Rh7Ni2 (P-31m), Fe incorporated on the Ni sublattice, 1 out of 6 by r2SCAN => DOS near EF (about ±0.4 eV) 1.293 states/eV per atom, spin polarization ratio near the Fermi energy 1.84 %, total spin magnetic moment of the cell 14.05 Bohr magnetons, highest spin magnetic moment among all atomic sites 3.356 Bohr magnetons
CuAlSe2 (11-20) (R3m), film thickness 9.9 Å by r2SCAN => mean nearest-neighbor separation 2.352 Å, z_max − z_min of the slab's atomic positions 8.851 Å, minimum atomic pair distance r_min 2.288 Å
Pt4Ni3Ga (100) (I4/mmm), film thickness 7.7 Å by HSE06 (remark: doubtful: the cells may be in different spin or electronic states, so their differences needn't come from the stated change) => DOS near EF (about ±0.2 eV) 0.259 states/eV per atom, spin polarization ratio near the Fermi energy -33.88 %, highest spin magnetic moment among all atomic sites 1.306 Bohr magnetons
W4Ni9 (10-11) (R-3m), film thickness 7.9 Å by r2SCAN => vacuum work function 4.75 eV
YScPd (10-10) (P-62m), film thickness 6.1 Å by r2SCAN+SOC => calculated bandgap energy 0.00 eV
Heusler Co2FeSi, Sb incorporated on the Co sublattice, 1 out of 16 by r2SCAN => DOS near EF (about ±0.4 eV) 0.535 states/eV per atom, spin polarization ratio near the Fermi energy -48.25 %, highest spin magnetic moment among all atomic sites 3.158 Bohr magnetons
Fe2AgAl3 (P4/mmm), (110) surface, 8.1 Å film by r2SCAN (remark: doubtful: it includes the strain energy of another functional's geometry) => E_surf 1.55 J/m²
CrAl2 (Cmcm), Ga incorporated on the Al sublattice (next to 8 Al and 6 Cr), 1 out of 32 by PBEsol => DOS near EF (about ±0.4 eV) 0.511 states/eV per atom, total spin magnetic moment of the cell 0.001 Bohr magnetons, highest spin magnetic moment among all atomic sites 1.845 Bohr magnetons
IrNi5PtAg (I212121) by PBEsol => volume 12.3 Å³ per atom
HfZrC2 (P3m1), Ti substituting for Zr (site 2 of 3), 1 in 9 by LDA => DOS near EF (about ±0.4 eV) 0.156 states/eV per atom
ZrIrP (P-62m) by r2SCAN+SOC (remark: doubtful: it includes the strain energy of another functional's geometry) => ΔEf -1.18 eV atom⁻¹
TiNb2Ge (Cmcm) by r2SCAN => volume 16.7 Å³ per atom
BaCuBSe3 (100) (C2/m), film thickness 15.4 Å by HSE06 (remark: doubtful: it includes the strain energy of another functional's geometry) => E_surf 0.29 J/m²
CoGe2 (100) (C2/m), film thickness 3.6 Å by LDA (remark: doubtful) => DOS near EF (about ±0.2 eV) 0.713 states/eV per atom
VCoNi (Imm2) by SG4 => calculated bandgap energy 0.00 eV
BaPd3Ge (Imma), Si incorporated on the Ge sublattice, 1 out of 6 by rev-vdW-DF2 (remark: doubtful: it includes the strain energy of another functional's geometry) => substitutional energy -0.34 eV